Simulation summary

| Compound | Symmetry | Theory | Remark | Theoretical absorption onset energy minus bandgap [eV] | Photon energy at which the direct absorption coefficient reaches 10 μm⁻¹ [eV] | 589 nm absorption coefficient due to k-conserving transitions [per μm] | Ideal PCE at 0.5 μm absorber thickness (direct transitions only) [%] |
|---|---|---|---|---|---|---|---|
| Ba₂BeP₂ | #72 | r2SCAN+rVV10 shifted to the HSE06 gap | - | 0.11 | 2.25 | 6.4 | 28.0 |
| Ag2In2SnS6 | C2/m | r2SCAN shifted to the HSE06 gap | - | 0.31 | 2.77 | 5.0 | 20.3 |
| YInSn2Br8 | P2/m | r2SCAN+rVV10 shifted to the HSE06 gap | - | 0.51 | 3.48 | 0.00 | 4.5 |
| Na₂PuSe₂S | #12 | r2SCAN shifted to the HSE06 gap | - | 0.22 | 1.78 | 20 | 26.3 |
| Sr₃BiP | #14 | r2SCAN+rVV10 shifted to the HSE06 gap | - | 0.33 | 1.79 | 27 | 24.3 |
| SrCo2Fe(PO4)3 | Imma | r2SCAN+U shifted to the HSE06 gap | - | 0.38 | 3.55 | 0.00 | 4.5 |
| La6TcBr10 | P-1 | r2SCAN+rVV10 shifted to the HSE06 gap | - | 0.04 | 1.69 | 13 | 25.1 |
| BaNiC₂ | #38 | r2SCAN shifted to the HSE06 gap | - | 0.36 | 1.79 | 34 | 22.7 |
| Al₅P₃Se₃ | #25 | r2SCAN shifted to the HSE06 gap | - | 1.76 | 4.01 | 0.00 | 1.9 |
| BaRuO₄Br | #12 | r2SCAN shifted to the HSE06 gap | - | 0.09 | 1.56 | 8.6 | 22.6 |
| Rb₃Tm₂ScTe₆ | #12 | r2SCAN+rVV10 shifted to the HSE06 gap | 4f levels left out | 0.78 | 2.77 | 0.00 | 7.2 |
| MnGeOSe | #14 | r2SCAN shifted to the HSE06 gap | - | 0.18 | 2.58 | 0.048 | 17.1 |
| CsRb₄KSb₂ | #187 | r2SCAN+rVV10 shifted to the HSE06 gap | - | 0.37 | 1.65 | 14 | 10.0 |
| Ac₂PbAt₂ | #166 | r2SCAN shifted to the HSE06 gap with spin–orbit coupling | - | 0.32 | 0.76 | 17 | 5.5 |
| TlAgBaCl6 | P312 | r2SCAN+rVV10 shifted to the HSE06 gap | - | 0.33 | 3.81 | 0.00 | 4.1 |
| Sr3Fe2N4 | Pnna | r2SCAN shifted to the HSE06 gap | - | 0.12 | 2.56 | 0.00 | 13.8 |